Computed values

[HSE06] ScPd₂Ag (P4/mmm, no. 123), using the ScPd₂Cu cell parameters (remark: without LO-TO splitting): highest phonon wavenumber at q = 0 (without LO–TO splitting) = 246 cm-1
[HSE06] CrB-type VB, (100) biaxial strain, ε∥ = +2.4%, ε⊥ = 0 (remark: without LO-TO splitting): highest phonon wavenumber at q = 0 (without LO–TO splitting) = 716 cm-1